Calculated properties

PBEsol gives ScAlPAs (Cc) a formation energy of -0.64 eV per atom.

r²SCAN-L gives CdZn₅S₅Se (#156) a formation energy of -0.87 eV per atom.

WC gives BaSrSn₂Se₄ (#10) a formation energy of -1.32 eV per atom.

r²SCAN+D3(BJ) predicts that HgTe (Pnma) has a formation energy of -0.15 eV per atom. Experimentally, HgTe (F-43m) has a formation enthalpy of -33.9 kJ/mol (298 K).